First-principles data

DFT-PBEsol predicts that rhombohedral Li2Cd2NAs (R3m) (at 10 GPa) has a DOS near E_F (about ±0.2 eV) of 0.088 states/eV per atom.

PBE+D3(BJ) predicts that trigonal Ga4SeS3 (P3m1) (-1.6% biaxial strain in the (0001) plane) has a strain energy per atom of 5.068 meV/atom and an average in-plane normal stress (+ tensile, − compressive) of -2.188 GPa.

DFT-PBE gives trigonal HgMgS2 (P3m1) (+2% uniaxial strain along [0001], other dimensions held) a strain energy per atom of 2.541 meV/atom and a longitudinal stress in uniaxial tension (+) or compression (−) of 1.682 GPa.

revPBE predicts that monoclinic In4GaAlN6 (Cm) (-2% uniaxial strain along [001]) has a calculated electronic band gap of 0.42 eV.

MACE-MPA-0 (machine-learned potential) gives TiMoC (P3m1) (+0.5% uniaxial strain along [0001]) a strain energy per atom of 0.356 meV/atom and a longitudinal stress in uniaxial tension (+) or compression (−) of 1.865 GPa.

MACE-MPA-0 (machine-learned potential) gives hexagonal Sc2TlP3 (P-6m2) a volume of 21.0 Å^3/atom.

DFT-PBEsol gives a free-standing 2D crystal of tungsten(IV) telluride a WF of 4.43 eV.

GW (G₀W₀@PBEsol) predicts that tetragonal CdZnS2 (P-4m2) (on the lattice of CdZnSe2) has a calculated minimum direct energy gap of 1.808 eV.